rock-salt MgO, lithium–vacancy defect pair (LiMg–VMg), charge -1, spin 1, about C2v symmetry, nucleus: Mg with 6 O at 2.03 to 2.15 Å, 2.1 Å from the atom with the most spin, mean of 2 alike
functional: HSE06 hybrid DFT
remark: the isotropic part lacks core polarization
isotropic ²⁵Mg hyperfine coupling a: 1.26 MHz
axial ²⁵Mg hyperfine coupling b (A∥ = a + 2b): -0.14 MHz